Computed values

formula	symmetry	system	method	remark	result
Hf2TiNbSi8	Pm	Sc substituting for Hf (site 1 of 2), 1 in 4	r2SCAN	-	electronic DOS in a window of about ±0.4 eV centered on the Fermi energy 0.298 states/eV per atom
Cr6InSi (chromium indium silicide)	Pm-3	neutral silicon vacancy (V(Si)), 32-atom cell	PBEsol	-	electronic DOS in a window of about ±0.4 eV centered on the Fermi energy 0.748 states/eV per atom
intermetallic CaAg5In	I-4m2	neutral calcium vacancy (V(Ca)), 28-atom cell	PBEsol	-	electronic DOS in a window of about ±0.4 eV centered on the Fermi energy 0.343 states/eV per atom
ordered Sn0.6Ge0.1Si0.3	P1	-	LDA	-	electronic DOS in a window of about ±0.4 eV centered on the Fermi energy 0.164 states/eV per atom
intermetallic Ti3NbAl8	Cm	-	r2SCAN	-	electronic DOS in a window of about ±0.4 eV centered on the Fermi energy 0.405 states/eV per atom; energy relative to the composition-weighted average of TiAl2 and NbAl2 in their Cmmm forms -6.079 meV atom⁻¹
TiTa2C2Si	I4mm	neutral silicon vacancy (V(Si)), 30-atom cell	PBEsol	-	electronic DOS in a window of about ±0.4 eV centered on the Fermi energy 0.401 states/eV per atom
ZrGe	Pnma	Hf substituting for Zr, 1 in 16	HSE06	doubtful: the average over energy may be far from the value at the Fermi level itself, and can even change the other way	electronic DOS in a window of about ±0.4 eV centered on the Fermi energy 0.226 states/eV per atom
Ta3TiVC5 (tantalum titanium vanadium carbide)	R3m	neutral carbon vacancy (Vac(C)) (site 4 of 5), 40-atom cell	PBEsol	doubtful: the cell may not be fully relaxed	electronic DOS in a window of about ±0.4 eV centered on the Fermi energy 0.385 states/eV per atom
intermetallic CaMg6Cu6	P6/mmm	-	LDA	-	electronic DOS in a window of about ±0.4 eV centered on the Fermi energy 0.409 states/eV per atom
AuGeAs2	I-42d	neutral gold vacancy (V(Au)), 32-atom cell	TM	-	electronic DOS in a window of about ±0.4 eV centered on the Fermi energy 0.466 states/eV per atom
L12 CuAu3	-	beryllium on the gold site (Be(Au)), 1 in 24	optB86b-vdW	-	electronic DOS in a window of about ±0.4 eV centered on the Fermi energy 0.308 states/eV per atom
intermetallic Zr4GaCo	I422	-	LDA	-	electronic DOS in a window of about ±0.4 eV centered on the Fermi energy 1.250 states/eV per atom